DFT results

[HSE06 hybrid DFT] Ca2SiO4 [C2/c]: smallest interatomic separation = 1.628 Å
[PBEsol+D3(BJ)] SbP5 [P21/m], (001) surface, 16.3 Å film: vacuum work function = 4.62 eV
[r2SCAN meta-GGA] (010) PtNi₂ surface [#12], 3.7 Å film: E_surf = 2.30 J/m²
[HLE17] KNCO [R3m], (11-20) surface, 8.3 Å film: EA = 1.57 eV
[r2SCAN meta-GGA] (010) CsBeBr₃ surface [#36], 7.1 Å film: EA = 1.12 eV
[DFT (PBEsol)] Ni₂GaO₄ [#141]: density of states within about 0.4 eV of the Fermi energy = 0.468 states/eV per atom, spin polarization ratio near the Fermi energy = 85.95 %, maximum local spin moment = 1.176 μB
[HSEsol] MgSc₂Au₄In, (112̄0) surface slab, about 12 Å thick ({110} on the underlying cubic axes): calculated band gap = 0.00 eV
[r2SCAN meta-GGA] TaGa2Al [I4/mmm], (100) surface, 15.2 Å film: density of states within about 0.2 eV of the Fermi energy = 0.334 states/eV per atom
[HSE06 hybrid DFT] tristrontium aluminate [#139], P atom occupying an O lattice site (next to 2 Al), 1 in 24: lattice constant a = 3.795 Å, cell parameter along the c axis = 20.47 Å, average distance from the dopant site to its 2 nearest neighbors = 2.240 Å, ΔV_atom/V_atom = 4.309 %
[HLE17] (0001) TiMo₄ surface [#166], 18.1 Å film (remark: doubtful: the run may have ended in a false, metastable or unconverged electronic or spin state): vacuum work function = 4.34 eV
[rigid-ion Morse (force field)] Ruddlesden-Popper Ba2ZrO4 [I4/mmm], (100) surface, 4.2 Å film: E_surf = 1.16 J/m²
[DFT (PBEsol)] CrRhAs [#157], Cu atom occupying a Cr lattice site, 1 in 9 (remark: not the ground state): density of states within about 0.4 eV of the Fermi energy = 0.781 states/eV per atom, spin polarization ratio near the Fermi energy = 27.34 %, total spin magnetic moment of the cell = 26.75 μB, maximum local spin moment = 3.170 μB
[PET-MAD-S 1.6 (machine-learned potential)] Rb2HgGeSe4 [I-4], Ra substituting for Rb (8-fold site), 1 in 8: substitutional energy = -1.51 eV
[r2SCAN meta-GGA] Sc4N2Te3 [Pnma], Bi substituting for Te (4-fold site), 1 in 12: lattice constant a = 6.875 Å, b lattice parameter = 11.19 Å, cell parameter along the c axis = 10.66 Å, average distance from the dopant site to its 4 nearest neighbors = 3.043 Å, ΔV_atom/V_atom = 0.408 %
[PBEsol+DMFT] Ti5In2Bi [I4/mmm], (100) surface, 4.2 Å film: largest long-lived d-shell local moment in the paramagnetic state = 0.462 μB, largest unscreened (instantaneous) d-shell local moment = 1.748 μB, quasiparticle mass renormalisation = 1.452
[HISS] (112̄0) CoCu₃Al₆ surface [#156], 8.1 Å film: vacuum work function = 4.66 eV
[HSE06 hybrid DFT] (101̄0) LaRuZn surface [#189], 18.0 Å film (remark: doubtful: it includes the strain energy of another functional's geometry): E_surf = 1.00 J/m²
[DFT (PBEsol)] MgHfO3 [R-3]: frequency of the lowest Γ-point optical mode (negative values denote imaginary frequencies) = 128.0 1/cm
[r2SCAN meta-GGA] Pd₂Au₅Zn [#55], neutral Zn vacancy defect, 32-atom cell: average outward relaxation of the first-neighbor shell around the defect = -0.010 Å, maximum displacement of a host atom from its unrelaxed position = 0.078 Å
[rVV10] ordered InTe₀.₂₅Se₀.₃₇₅S₀.₃₇₅ [#8], two-dimensional structure, 1 layer: hole effective mass mh* harmonically averaged over directions = 0.260 m₀
[DFT (PBEsol)] ScRhGa₅ [#123], Ni atom occupying a Rh lattice site, 1 in 4: density of states within about 0.4 eV of the Fermi energy = 0.307 states/eV per atom
[DFT (PBEsol)] (010) ZrPdGe surface [#62], 7.9 Å film: calculated band gap = 0.00 eV
[DFT-LDA] Sc₃MnAl₃Si₂ [#157], Ge atom occupying a Si lattice site, 1 in 6 (remark: not the ground state): density of states within about 0.4 eV of the Fermi energy = 0.543 states/eV per atom, spin polarization ratio near the Fermi energy = -43.39 %, total spin magnetic moment of the cell = 4.639 μB, maximum local spin moment = 2.131 μB
[r²SCAN+rVV10] (110) fluorite-type barium difluoride surface, 6.5 Å film: EA = 0.43 eV